r2SCAN run on ThCd₂Sn (space group P4/mmm, tetragonal) finished: reflectance (λ = 450 nm) = 57 %, reflectance (λ = 550 nm) = 60 %, reflectance (λ = 633 nm) = 66 %, reflectance (λ = 650 nm) = 67 %
r2SCAN run on PrPdSn (space group Pnma, orthorhombic) finished: reflectance (λ = 450 nm) = 39 %, reflectance (λ = 550 nm) = 42 %, reflectance (λ = 633 nm) = 44 %, reflectance (λ = 650 nm) = 44 %
r2SCAN run on La₂Pd₇Al₁₂ (space group P-6, hexagonal) finished: reflectance (λ = 450 nm) = 48 %, reflectance (λ = 550 nm) = 51 %, reflectance (λ = 633 nm) = 53 %, reflectance (λ = 650 nm) = 53 %
r2SCAN run on NbCoIrGa (space group I-4m2) finished: reflectance (λ = 450 nm) = 57 %, reflectance (λ = 550 nm) = 54 %, reflectance (λ = 633 nm) = 57 %, reflectance (λ = 650 nm) = 58 %
r2SCAN run on MgAg₄Al₂ (space group R-3m, rhombohedral) finished: reflectance (λ = 450 nm) = 69 %, reflectance (λ = 550 nm) = 67 %, reflectance (λ = 633 nm) = 68 %, reflectance (λ = 650 nm) = 68 %
r2SCAN run on Ni3RhPt4 (space group I4/mmm) finished: reflectance (λ = 450 nm) = 68 %, reflectance (λ = 550 nm) = 71 %, reflectance (λ = 633 nm) = 74 %, reflectance (λ = 650 nm) = 74 %
r2SCAN run on Sr₂Au₆Si₃ (space group P-62m, hexagonal) finished: reflectance (λ = 450 nm) = 45 %, reflectance (λ = 550 nm) = 53 %, reflectance (λ = 633 nm) = 59 %, reflectance (λ = 650 nm) = 61 %
r2SCAN run on Ca₇Pd₃ (space group P6₃mc, hexagonal) finished: reflectance (λ = 450 nm) = 45 %, reflectance (λ = 550 nm) = 64 %, reflectance (λ = 633 nm) = 69 %, reflectance (λ = 650 nm) = 70 %